DFT results

crystal & space group & case & method & remark & result \\
\hline
VB2 & R-3m & on the lattice of CrB2 & BEEF-vdW & - & N(E) within ~0.2 eV of E$_F$ 0.181 states/eV per atom \\
V$_2$MoFe & Fm-3m & - & HISS & - & N(E) within ~0.2 eV of E$_F$ 0.221 states/eV per atom; Voigt–Reuss–Hill shear modulus 139.7 GPa; E$_{Hill}$ 353.6 GPa; elastic stiffness c11 517.0 GPa; elastic stiffness c12 118.2 GPa; elastic stiffness c44 109.7 GPa \\
Ca2PtNiGe2 & P-4m2 & - & HSE06 & - & N(E) within ~0.2 eV of E$_F$ 0.482 states/eV per atom \\
W$_4$Ag & I4/mmm & - & r2SCAN & - & N(E) within ~0.2 eV of E$_F$ 0.822 states/eV per atom; Drude ħω_p (rms average over x, y and z) 3.830 eV; free-carrier plasma energy in the ab plane 3.689 eV; intraband plasma energy for polarisation parallel to the c axis 4.099 eV; directionally averaged resistivity–mean free path product 12.23 10⁻¹⁶ Ω m²; in-plane ρλ product 12.76 10⁻¹⁶ Ω m² \\
Au$_2$HgGeTe$_4$ & I-42m & ε_[100] = +0.5%, uniaxial & r2SCAN & - & N(E) within ~0.2 eV of E$_F$ 0.107 states/eV per atom; strain-induced change in total energy 0.067 meV atom⁻¹; uniaxial stress (tension positive) 0.131 GPa \\
V$_4$Rh & C2/m & - & BEEF-vdW & - & N(E) within ~0.2 eV of E$_F$ 0.923 states/eV per atom \\
Zr$_2$CuHg & P4/mmm & - & PBEsol+SOC & - & N(E) within ~0.2 eV of E$_F$ 0.949 states/eV per atom \\
L12 TiAl3 & Pm-3m & - & vdW-DF3-opt2 & - & N(E) within ~0.2 eV of E$_F$ 0.605 states/eV per atom; average band velocity magnitude at E$_F$ 4.991 10⁵ m/s \\
full-Heusler MnFe$_2$Si & - & biaxial ε$_∥$ = -1.6%, (110) plane & HSE06 & - & N(E) within ~0.2 eV of E$_F$ 0.336 states/eV per atom; spin polarisation of the electronic states near the Fermi level -25.19 %; maximum local spin moment 3.776 Bohr magnetons \\
Ta$_3$ZrC$_4$ & P-6m2 & - & TM & - & N(E) within ~0.2 eV of E$_F$ 0.437 states/eV per atom \\
Pt3P2 & P-4m2 & - & BEEF-vdW & - & N(E) within ~0.2 eV of E$_F$ 0.675 states/eV per atom \\
HfCr2SiC4 & P3m1 & - & HSE06 & - & N(E) within ~0.2 eV of E$_F$ 0.152 states/eV per atom; Voigt–Reuss–Hill shear modulus 52.06 GPa; E$_{Hill}$ 143.9 GPa; elastic stiffness c11 324.6 GPa; elastic stiffness c12 175.0 GPa; elastic stiffness c13 125.1 GPa \\
Ag$_2$ZnGeTe$_4$ & I-42m & - & AM05 & - & N(E) within ~0.2 eV of E$_F$ 0.115 states/eV per atom \\
rock salt bismuth monoselenide & - & - & r2SCAN & - & N(E) within ~0.2 eV of E$_F$ 0.746 states/eV per atom; average band velocity magnitude at E$_F$ 9.936 10⁵ m/s \\
TiNbNi & Ima2 & - & LDA & - & N(E) within ~0.2 eV of E$_F$ 1.091 states/eV per atom \\
ordered PbSi$_{0.5}$Ge$_{1.5}$ & Cm & - & mBEEF & - & N(E) within ~0.2 eV of E$_F$ 0.080 states/eV per atom \\
alpha-zirconium & P6$_3$/mmc & - & HSE06 & - & N(E) within ~0.2 eV of E$_F$ 0.600 states/eV per atom; average band velocity magnitude at E$_F$ 4.858 10⁵ m/s \\
Hf$_2$ZrTiN$_4$ & Cmmm & - & r2SCAN-L & doubtful: the k-mesh, or the interpolation on it, may be too coarse & N(E) within ~0.2 eV of E$_F$ 0.401 states/eV per atom \\
SrNbIr$_2$Al & I-4m2 & - & HSE06 & - & N(E) within ~0.2 eV of E$_F$ 0.716 states/eV per atom \\
Ni$_6$InSb & P-6m2 & constrained to the Pd$_6$InSb lattice & HSE06 & - & N(E) within ~0.2 eV of E$_F$ 0.562 states/eV per atom \\
MoPAs & Cmc2$_1$ & biaxial ε$_∥$ = -1.5%, (001) plane & LDA & - & N(E) within ~0.2 eV of E$_F$ 0.161 states/eV per atom; strain-induced change in total energy 7.844 meV atom⁻¹; avg. in-plane stress (+ = tension) -5.506 GPa \\
MnIrCoGe & F-43m & at p = 9 GPa & PBEsol & - & N(E) within ~0.2 eV of E$_F$ 0.264 states/eV per atom; average band velocity magnitude at E$_F$ 5.731 10⁵ m/s; spin polarisation of the electronic states near the Fermi level 93.93 %; maximum local spin moment 3.251 Bohr magnetons \\
Y$_3$CuNi$_2$ & P4/mmm & - & optB86b-vdW & - & N(E) within ~0.2 eV of E$_F$ 0.719 states/eV per atom \\
LuFe2Si2 & I4/mmm & - & r2SCAN & - & N(E) within ~0.2 eV of E$_F$ 0.848 states/eV per atom \\
CaAlGa2 & Cmcm & - & r2SCAN+rVV10 & - & N(E) within ~0.2 eV of E$_F$ 0.339 states/eV per atom \\
AgAuCuSbTe$_4$ & P222 & - & HSE06 & - & N(E) within ~0.2 eV of E$_F$ 0.546 states/eV per atom \\
Cu2ZnPbS2Se2 & Fmm2 & on the lattice of Cu2ZnGeS2Se2 & AM05 & - & N(E) within ~0.2 eV of E$_F$ 0.213 states/eV per atom \\
ZrV3C4 & Pm-3m & on the lattice of ZrTa3C4 & HISS+SOC & - & N(E) within ~0.2 eV of E$_F$ 0.376 states/eV per atom \\
Ta4CuAu2 & Cmmm & - & r2SCAN+rVV10 & - & N(E) within ~0.2 eV of E$_F$ 0.700 states/eV per atom \\
Ga$_4$Sn & C2/m & - & BLYP & - & N(E) within ~0.2 eV of E$_F$ 0.413 states/eV per atom \\
La$_2$RhCuC & P4/mmm & - & vdW-DF2 & - & N(E) within ~0.2 eV of E$_F$ 0.566 states/eV per atom \\
TiRuAl4 & Cmmm & - & PBEsol & - & N(E) within ~0.2 eV of E$_F$ 0.422 states/eV per atom; Voigt–Reuss–Hill shear modulus 59.54 GPa; E$_{Hill}$ 151.0 GPa; ν$_H$ 0.268; v$_L$ (polycrystal) 6.910 km s⁻¹; polycrystalline shear wave velocity 3.889 km s⁻¹ \\